{"formula": "N₂H₄ on an otherwise clean Ru(0001) surface", "case": "associative (non-dissociative) adsorption at 0.99 nm⁻²", "xc": "rev-vdW-DF2", "remark": "the same calculation in r2SCAN+rVV10 missed its lab check", "adsorption energy (negative if bound) [eV]": -1.74}
{"formula": "VCp2 adsorbed on α-cristobalite SiO2(101) with 4.9 single silanols per nm²", "case": "associative (non-dissociative) adsorption at 0.61 nm⁻²", "xc": "HSE06-D3//r²SCAN+rVV10", "remark": "the same calculation in r2SCAN+rVV10 missed its lab check", "adsorption energy (negative if bound) [eV]": -0.76}
{"formula": "Zr(NEtMe)4 adsorbed on bare Pt(111)", "case": "associative (non-dissociative) adsorption at 0.60 nm⁻²", "xc": "rev-vdW-DF2", "remark": "the same calculation in r2SCAN+rVV10 missed its lab check", "adsorption energy (negative if bound) [eV]": -3.58}
{"formula": "H2S adsorbed on bare W(110)", "case": "coverage 0.88 per nm², intact", "xc": "RPA@PBEsol//r²SCAN+rVV10", "remark": "not checked against measurements; at best metastable, as a reacted form is lower in r2SCAN+rVV10", "adsorption energy (negative if bound) [eV]": -1.03}